First-principles data

SrTiF6 (space group R-3) was studied in r2SCAN, where its first-neighbor distance r(Ti–F) equals 1.87 Å and its first-neighbor distance r(Sr–F) equals 2.42 Å.
Within r2SCAN, MgTa2Ir3 (space group P4/mmm) is found to have an electronic DOS at the Fermi energy of 0.62 per eV per atom.